First-principles data

MgCdS2 in P3m1, (11-20) surface, 4.1 Å film
functional: PBE+D3(BJ)
EA: 3.52 eV

SrHfSi₃O₉ in P6̄c2
functional: LDA
calculated band gap: 4.72 eV

ZrMoS4 in P-6m2, Nb substituting for Mo, 11.1% Nb
functional: PBE+D3(BJ)
DOS within ~0.4 eV of EF: 0.243 states/eV per atom

HfTaSi in Fmmm
functional: LDA
DOS within ~0.2 eV of EF: 0.570 states/eV per atom

Mg₄GaBi in R3̄m, Ag at the Mg position (Ag_Mg) (10-fold site), 1 out of 16
functional: r2SCAN
remark: doubtful: it includes the strain energy of another functional's geometry
energy of substitution: 0.20 eV

GaS (gallium monosulfide) in R3̄m, 2D form, 2L
functional: r2SCAN+D3(BJ)
mean nearest-neighbour distance: 2.329 Å
vertical distance between the top and bottom atoms: 12.34 Å
average interlayer distance d: 7.763 Å

R8 germanium in R3̄, neutral monovacancy (V_Ge) (site 1 of 2), 32-site supercell, all Δμ = 0 relative to the elemental phases
functional: r2SCAN
remark: doubtful: it includes the strain energy of another functional's geometry
defect formation energy: 1.97 eV

ordered SnS₁.₅Se₀.₅ in Cm, 2D form, 3L
functional: r2SCAN+D3(BJ)
calculated Eg^dir: 1.280 eV